Within DFT (PBEsol), InGaO$_{3}$ (space group R3c) is found to have an energy relative to the composition-weighted average of In$_{2}$O$_{3}$ and Ga$_{2}$O$_{3}$ in their R$\bar{3}$c forms of 21.30 meV per atom. Within DFT (PBEsol), the (010) face of PdNiSi$_{2}$ (space group Pmn2$_{1}$) (film 16.1 angstroms in thickness) is found to have a work function Φ of 4.83 eV.